Q: What does r2SCAN give for a freestanding 3.03-nm-thick (110)-oriented thin film of Cu [Fm3̄m] (thickness of 24 atomic planes)?
A: The relaxed interlayer spacing (layers 1 and 2 from the top) is 1.141 Å, the relaxed interlayer spacing (layers 2 and 3 from the top) is 1.317 Å and the relaxed interlayer spacing (layers 3 and 4 from the top) is 1.252 Å.

Task: estimate the r2SCAN result for a free-standing 0.62 nm thick (100) film of Au [Fm-3m] (3 atomic layers).
Answer: relaxed interlayer spacing (layers 1 and 2 from the top) 2.024 Å and relaxed interlayer spacing (layers 2 and 3 from the top) 2.024 Å

Q: What does r2SCAN give for a freestanding 1.78-nm-thick (112̄0)-oriented thin film of Os [P6₃/mmc] (thickness of 13 atomic planes) (remark: the relaxation wasn't fully converged; magnetic here, unlike the bulk, perhaps spuriously)?
A: The relaxed interlayer spacing (layers 1 and 2 from the top) is 1.246 Å, the relaxed interlayer spacing (layers 2 and 3 from the top) is 1.375 Å and the relaxed interlayer spacing (layers 3 and 4 from the top) is 1.375 Å.

Task: estimate the r2SCAN result for a freestanding 1.77-nm-thick (001)-oriented thin film of As1 Nb1 [I4₁md] (12-atomic-layer slab, asymmetrically terminated, topmost layer Nb) (remark: magnetic here, unlike the bulk, perhaps spuriously).
Answer: relaxed interlayer spacing (layers 1 and 2 from the top) 0.765 Å, relaxed interlayer spacing (layers 2 and 3 from the top) 2.010 Å and relaxed interlayer spacing (layers 3 and 4 from the top) 0.983 Å

Q: What does r2SCAN give for a freestanding 0.84-nm-thick (101̄0)-oriented thin film of Mo1 P1 [P6̄m2] (6 atomic planes, different top and bottom terminations (top: P), ordered array of 9.7 H adatoms per nm² on the upper surface)?
A: The relaxed interlayer spacing (layers 1 and 2 from the top) is 1.082 Å, the relaxed interlayer spacing (layers 2 and 3 from the top) is 1.850 Å and the relaxed interlayer spacing (layers 3 and 4 from the top) is 0.957 Å.

Task: estimate the r2SCAN result for a free-standing 0.71 nm thick (111) film of Al3Sc [Pm-3m] (3 atomic layers).
Answer: relaxed interlayer spacing (layers 1 and 2 from the top) 2.420 Å and relaxed interlayer spacing (layers 2 and 3 from the top) 2.420 Å

Task: estimate the PBEsol result for a freestanding 1.4-nm-thick (111)-oriented thin film of Co [Fm3̄m] (thickness of 7 atomic planes).
Answer: relaxed interlayer spacing (layers 1 and 2 from the top) 1.941 Å, relaxed interlayer spacing (layers 2 and 3 from the top) 2.032 Å and relaxed interlayer spacing (layers 3 and 4 from the top) 1.995 Å

Q: What does r2SCAN give for a freestanding 1.06-nm-thick (110)-oriented thin film of Al1 Ir1 [Pm3̄m] (slab of 5 atomic layers, ordered F adlayer (7.9 atoms/nm²) on the top surface)?
A: The relaxed interlayer spacing (layers 1 and 2 from the top) is 2.162 Å, the relaxed interlayer spacing (layers 2 and 3 from the top) is 2.095 Å and the relaxed interlayer spacing (layers 3 and 4 from the top) is 2.113 Å.

Q: What does r2SCAN give for a freestanding 0.64-nm-thick (100)-oriented thin film of N1 Ti1 [Fm3̄m] (slab of 3 atomic layers, ordered N adlayer (5.6 atoms/nm²) on the top surface) (remark: the adsorbed layer is unstable against desorbing as molecules)?
A: The relaxed interlayer spacing (layers 1 and 2 from the top) is 2.124 Å and the relaxed interlayer spacing (layers 2 and 3 from the top) is 2.089 Å.

Task: estimate the PBEsol result for a free-standing 3.05 nm thick (110) film of Pt [Fm-3m] (22 atomic layers).
Answer: relaxed interlayer spacing (layers 1 and 2 from the top) 1.171 Å, relaxed interlayer spacing (layers 2 and 3 from the top) 1.497 Å and relaxed interlayer spacing (layers 3 and 4 from the top) 1.354 Å

Q: What does r2SCAN give for a freestanding 1.28-nm-thick (100)-oriented thin film of Ni1 Si1 [Pnma] (20 atomic planes, both surfaces ending in Si 0.87 Å above the adjacent Ni plane as cut)?
A: The relaxed interlayer spacing (layers 1 and 2 from the top) is 0.801 Å, the relaxed interlayer spacing (layers 2 and 3 from the top) is 0.075 Å and the relaxed interlayer spacing (layers 3 and 4 from the top) is 0.772 Å.

Q: What does r2SCAN give for a freestanding 3.05-nm-thick (101̄0)-oriented thin film of Ru [P6₃/mmc] (slab of 26 atomic layers cleaved to leave Ru 0.78 Å above the underlying plane on each face) (remark: magnetic here, unlike the bulk, perhaps spuriously)?
A: The relaxed interlayer spacing (layers 1 and 2 from the top) is 0.686 Å, the relaxed interlayer spacing (layers 2 and 3 from the top) is 1.544 Å and the relaxed interlayer spacing (layers 3 and 4 from the top) is 0.775 Å.

Task: estimate the r2SCAN result for a freestanding 1.13-nm-thick (110)-oriented thin film of Co1 Si2 [Fm3̄m] (slab of 6 atomic layers, ordered F adlayer (5 atoms/nm²) on the top surface).
Answer: relaxed interlayer spacing (layers 1 and 2 from the top) 1.777 Å, relaxed interlayer spacing (layers 2 and 3 from the top) 1.882 Å and relaxed interlayer spacing (layers 3 and 4 from the top) 1.870 Å

Task: estimate the PBEsol result for a freestanding 1.2-nm-thick (110)-oriented thin film of Al1 Co1 [Pm3̄m] (slab of 6 atomic layers, ordered O adlayer (8.9 atoms/nm²) on the top surface).
Answer: relaxed interlayer spacing (layers 1 and 2 from the top) 2.051 Å, relaxed interlayer spacing (layers 2 and 3 from the top) 1.991 Å and relaxed interlayer spacing (layers 3 and 4 from the top) 1.998 Å

Q: What does r2SCAN give for a freestanding 0.43-nm-thick (100)-oriented thin film of Al1 Mo3 [Pm3̄n] (3-atomic-layer film, mixed Al–Mo termination at each surface) (remark: magnetic here, unlike the bulk, perhaps spuriously)?
A: The relaxed interlayer spacing (layers 1 and 2 from the top) is 1.172 Å and the relaxed interlayer spacing (layers 2 and 3 from the top) is 1.172 Å.

Q: What does r2SCAN give for a free-standing 0.49 nm thick (100) film of Ni2Si [Pnma] (12 atomic layers, both faces Ni-terminated and cut 0.63 Å above the next Ni layer)?
A: The relaxed interlayer spacing (layers 1 and 2 from the top) is 0.911 Å, the relaxed interlayer spacing (layers 2 and 3 from the top, negative as they have swapped) is -0.367 Å and the relaxed interlayer spacing (layers 3 and 4 from the top) is 0.113 Å.

Task: estimate the r2SCAN result for a freestanding 2.28-nm-thick (100)-oriented thin film of Rh [Fm3̄m] (thickness of 12 atomic planes).
Answer: relaxed interlayer spacing (layers 1 and 2 from the top) 1.822 Å, relaxed interlayer spacing (layers 2 and 3 from the top) 1.907 Å and relaxed interlayer spacing (layers 3 and 4 from the top) 1.914 Å

Task: estimate the r2SCAN result for a freestanding 1.19-nm-thick (101)-oriented thin film of Mo1 Si2 [I4/mmm] (12 atomic planes, both surfaces ending in Si 0.99 Å above the adjacent Mo plane as cut).
Answer: relaxed interlayer spacing (layers 1 and 2 from the top) 0.888 Å, relaxed interlayer spacing (layers 2 and 3 from the top) 0.905 Å and relaxed interlayer spacing (layers 3 and 4 from the top) 0.981 Å

Task: estimate the r2SCAN result for a free-standing 0.46 nm thick (111) film of Mo3Si [Pm-3n] (7 atomic layers, both faces Si-terminated).
Answer: relaxed interlayer spacing (layers 1 and 2 from the top) 0.660 Å, relaxed interlayer spacing (layers 2 and 3 from the top) 0.460 Å and relaxed interlayer spacing (layers 3 and 4 from the top) 0.736 Å

Q: What does r2SCAN give for a freestanding 0.75-nm-thick (100)-oriented thin film of Al1 Ru1 [Pm3̄m] (thickness 5 atomic layers, two Al-terminated surfaces, plus an ordered top-side Cl adlayer, areal density 5.6 at./nm²)?
A: The relaxed interlayer spacing (layers 1 and 2 from the top) is 1.358 Å, the relaxed interlayer spacing (layers 2 and 3 from the top) is 1.518 Å and the relaxed interlayer spacing (layers 3 and 4 from the top) is 1.576 Å.

Q: What does r2SCAN give for a freestanding 1.05-nm-thick (110)-oriented thin film of Al1 Rh1 [Pm3̄m] (slab of 5 atomic layers, ordered N adlayer (8 atoms/nm²) on the top surface) (remark: magnetic here, unlike the bulk, perhaps spuriously; the adsorbed layer is unstable against desorbing as molecules)?
A: The relaxed interlayer spacing (layers 1 and 2 from the top) is 2.222 Å, the relaxed interlayer spacing (layers 2 and 3 from the top) is 2.079 Å and the relaxed interlayer spacing (layers 3 and 4 from the top) is 2.104 Å.

Task: estimate the r2SCAN result for a freestanding 1.79-nm-thick (110)-oriented thin film of W [Im3̄m] (thickness of 8 atomic planes).
Answer: relaxed interlayer spacing (layers 1 and 2 from the top) 2.161 Å, relaxed interlayer spacing (layers 2 and 3 from the top) 2.254 Å and relaxed interlayer spacing (layers 3 and 4 from the top) 2.242 Å

Q: What does r2SCAN give for a freestanding 0.71-nm-thick (110)-oriented thin film of Al [Fm3̄m] (thickness of 5 atomic planes)?
A: The relaxed interlayer spacing (layers 1 and 2 from the top) is 1.319 Å, the relaxed interlayer spacing (layers 2 and 3 from the top) is 1.398 Å and the relaxed interlayer spacing (layers 3 and 4 from the top) is 1.398 Å.

Q: What does r2SCAN give for a free-standing 0.57 nm thick (001) film of TaP [I41md] (4 atomic layers, unlike faces with the top one Ta-terminated) (remark: magnetic here, unlike the bulk, perhaps spuriously)?
A: The relaxed interlayer spacing (layers 1 and 2 from the top) is 0.788 Å, the relaxed interlayer spacing (layers 2 and 3 from the top) is 1.937 Å and the relaxed interlayer spacing (layers 3 and 4 from the top) is 0.969 Å.

Q: What does r2SCAN give for a freestanding 0.73-nm-thick (111)-oriented thin film of Mo [Im3̄m] (slab of 8 atomic layers, ordered H adlayer (5.8 atoms/nm²) on the top surface)?
A: The relaxed interlayer spacing (layers 1 and 2 from the top) is 0.752 Å, the relaxed interlayer spacing (layers 2 and 3 from the top) is 0.855 Å and the relaxed interlayer spacing (layers 3 and 4 from the top) is 0.883 Å.

Task: estimate the r2SCAN result for a freestanding 0.64-nm-thick (001)-oriented thin film of Si2 Ti1 [Fddd] (a < b < c, 3 atomic layers thick, ordered F adlayer on the top surface at 5.1 atoms/nm²) (remark: magnetic here, unlike the bulk, perhaps spuriously).
Answer: relaxed interlayer spacing (layers 1 and 2 from the top) 2.206 Å and relaxed interlayer spacing (layers 2 and 3 from the top) 2.137 Å

Q: What does r2SCAN give for a free-standing 1.16 nm thick (100) film of Ir [Fm-3m] (6 atomic layers, with 6.7 O atoms/nm² adsorbed in an ordered layer on the top face)?
A: The relaxed interlayer spacing (layers 1 and 2 from the top) is 1.899 Å, the relaxed interlayer spacing (layers 2 and 3 from the top) is 1.923 Å and the relaxed interlayer spacing (layers 3 and 4 from the top) is 1.936 Å.

Q: What does r2SCAN give for a freestanding 0.91-nm-thick (110)-oriented thin film of Si2 W1 [I4/mmm] (thickness of 4 atomic planes)?
A: The relaxed interlayer spacing (layers 1 and 2 from the top) is 2.259 Å, the relaxed interlayer spacing (layers 2 and 3 from the top) is 2.281 Å and the relaxed interlayer spacing (layers 3 and 4 from the top) is 2.259 Å.

Task: estimate the r2SCAN result for a freestanding 0.47-nm-thick (110)-oriented thin film of Ta [Im3̄m] (thickness of 2 atomic planes).
Answer: relaxed interlayer spacing (layers 1 and 2 from the top) 2.132 Å

Task: estimate the r2SCAN result for a freestanding 0.69-nm-thick (111)-oriented thin film of Al1 Ti1 [P4/mmm] (orientation relative to the four-atom cell axes, thickness of 3 atomic planes) (remark: magnetic here, unlike the bulk, perhaps spuriously).
Answer: relaxed interlayer spacing (layers 1 and 2 from the top) 2.316 Å and relaxed interlayer spacing (layers 2 and 3 from the top) 2.316 Å